Computed values

GaRhSb [F-43m] was studied in DFT (r2SCAN), where its color coordinate L* equals 76, its CIELAB a* equals 0.00, its CIE b* equals -3 and its CIELAB chroma C* equals 3.
CaCr3O(PO4)3 [P21/m] was studied in r2SCAN+U, where its formation energy relative to the convex hull equals 21 meV per atom and its mass density equals 3.53 g/cm^3.
Within r2SCAN+rVV10, C9H12N2O2S [P21] is found to have an electric field gradient (EFG) Vzz at sulfur nuclei of 3.41 ×10²¹ V/m², a S quadrupolar asymmetry parameter ηQ of 0.38, a S quadrupolar coupling constant CQ (absolute value) of 5.73 MHz and a frequency of the uppermost S NQR line of 2.93 MHz.
Within DFT (r2SCAN), In9Sc2Sr [P4/mmm] is found to have a closest Sc–In contact distance of 3.15 Å, a nearest-neighbour spacing d(In–In) of 3.16 Å and a closest Sr–In contact distance of 3.25 Å.
CoMoGe [Pnma] was studied in DFT (r2SCAN), where its average Bader volume of Mo equals 14.6 Å^3, its average Bader volume of Co equals 11.4 Å^3 and its average Bader volume of Ge equals 13.8 Å^3.
Within DFT (r2SCAN), In2IrSr2 [C2/m] is found to have a color coordinate L* of 77, a CIELAB a* of -1, a CIE b* of 2 and a CIELAB chroma C* of 2.
CaFe2F10 [Pc] was studied in r2SCAN+U, where its bulk modulus equals 22 GPa.
PdFrF5 [Imma] was studied in r2SCAN + spin-orbit coupling, where its spin-orbit-induced spin splitting in the valence band equals 0.00 meV, its valence-band linear Rashba/Dresselhaus spin-splitting coefficient equals 0.00 eV Å, its spin splitting of the conduction band equals 0.00 meV and its conduction band spin splitting parameter αc equals 0.00 eV Å.